Simulation summary

Task: estimate the r2SCAN+rVV10 result for Cs₂TeSe₂ (Cmc2₁).
Answer: magnetic moment 0.0 μB/atom

Q: What does r2SCAN give for Ti2Ni-type Hf₂Co?
A: The magnetic moment is 0.0 μB/atom.

Task: estimate the r2SCAN result for Sc2Sn3 (P-1).
Answer: magnetic moment 0.0 μB/atom

Task: estimate the r2SCAN result for YMg₃Ga₂ (P6̄2m).
Answer: magnetic moment 0.0 μB/atom

Q: What does r2SCAN give for CaZr₆₃ (Im3̄m) (remark: the magnetic order is undecided)?
A: The magnetic moment is 0.0 μB/atom.

Q: What does r2SCAN+rVV10 give for Mg₃TiIn₈Sn₄As₁₆ (I4̄m2)?
A: The magnetic moment is 0.0 μB/atom.

Task: estimate the r2SCANh result for Sn₈O₈(TeO₄)(SO₄)₇ (C2).
Answer: magnetic moment 0.0 μB/atom

Q: What does r2SCAN+rVV10 give for C14 YRu₂?
A: The magnetic moment is 0.0 μB/atom.

Task: estimate the r2SCAN result for Sc₁₅VC₈ (P3m1).
Answer: magnetic moment 0.1 μB/atom

Task: estimate the r2SCAN+rVV10 result for CePd₃Se₄ (Pm3̄n) (remark: the magnetic order is undecided).
Answer: magnetic moment 0.0 μB/atom

Q: What does r2SCAN give for LiNi₆Ga₆ (Immm)?
A: The magnetic moment is 0.0 μB/atom.

Task: estimate the PBEsol result for La₃AuSi₃ (Imm2).
Answer: magnetic moment 0.0 μB/atom

Task: estimate the r2SCAN result for TiWNi₆ (P6̄m2).
Answer: magnetic moment 0.0 μB/atom

Task: estimate the r2SCAN result for Sc₃RhO (Cmcm).
Answer: magnetic moment 0.0 μB/atom

Task: estimate the r2SCAN result for Ga₄GeSb₂Te (I4̄).
Answer: magnetic moment 0.0 μB/atom

Task: estimate the r2SCAN result for Fe₄Ir (I4/m).
Answer: magnetic moment 2.4 μB/atom